{"compound": "4H-SiC", "space_group": "P6₃mc", "system": "rhenium substitutional on silicon, 4H polytype, charge +1, spin 1, on the quasi-cubic site of Si, about C3v symmetry, nucleus: C with 3 Si at 1.90 to 1.91 Å and 1 Re at 1.99 Å, 1.99 Å from the atom with the most spin", "method": "DFT-HSE06", "isotropic ¹³C hyperfine coupling constant [MHz]": -14.3, "dipolar ¹³C hyperfine coupling constant T (A∥ = a_iso + 2T) [MHz]": -1.00, "net unpaired spin inside the atomic Voronoi polyhedron [electrons]": 0.050, "net s-electron spin within the atom's projector augmented-wave sphere [electrons]": -0.004, "l = 1 component of the spin population in the atom's PAW sphere [electrons]": -0.002}
{"compound": "cubic diamond (C)", "system": "oxygen on a lattice site paired with sulfur on a lattice site, charge +1, spin 1/2, about Cs symmetry, nucleus: C with 4 C at 1.54 to 1.55 Å, 2.51 Å from the atom with the most spin, mean of 2 alike", "method": "r²SCAN on HSE06 geometries", "remark": "in a test radical the isotropic part was over 25% off the all-electron value", "isotropic ¹³C hyperfine coupling constant [MHz]": 16.3, "dipolar ¹³C hyperfine coupling constant T (A∥ = a_iso + 2T) [MHz]": 1.50}
{"compound": "alpha-Al₂O₃", "space_group": "R-3c", "system": "carbon substitutional on aluminum paired with a calcium substitutional on aluminum, charge -1, spin 1/2, about C1 symmetry, nucleus: C with 3 O at 1.34 to 1.43 Å, part of the defect and with the most spin", "method": "r²SCAN on HSE06 geometries", "remark": "in a test radical the isotropic part was over 25% off the all-electron value", "isotropic ¹³C hyperfine coupling constant [MHz]": 748, "dipolar ¹³C hyperfine coupling constant T (A∥ = a_iso + 2T) [MHz]": 77.1}
{"compound": "InP", "system": "carbon substitutional on phosphorus paired with phosphorus on the indium site, charge 0, spin 1/2, about Cs symmetry, nucleus: C with 1 P at 1.79 Å and 3 In at 2.32 to 2.35 Å, part of the defect, 3.82 Å from the atom with the most spin", "method": "r²SCAN on HSE06 geometries", "remark": "in a test radical the isotropic part was over 25% off the all-electron value", "isotropic ¹³C hyperfine coupling constant [MHz]": 69.8, "dipolar ¹³C hyperfine coupling constant T (A∥ = a_iso + 2T) [MHz]": 4.72}